Task: estimate the r²SCAN ΔSCF on r²SCAN+rVV10 geometries result for a surface Ir atom (bonded to 9 Ir, and to Cl of the adsorbate; level with the adsorbate-free surface's top heavy atom; one of 6 alike) beside reacted SnCl4 (split into Cl3Sn (on Ir) and Cl (on Ir)) on pristine Ir(111) (coverage 0.98 per nm²) (remark: its lab check passed, but had no case like this; other products may be lower).
Answer: Ir 4f7/2 core-level binding energy relative to E_F (calibrated against one experimental peak) 60.47 eV, Ir 4f7/2 CLS relative to the substrate component -0.34 eV, initial-state part of BE(Ir 4f7/2) − BE(substrate Ir 4f7/2) -0.33 eV and Ir 4f7/2 core-level shift from the substrate line (final-state part only) -0.01 eV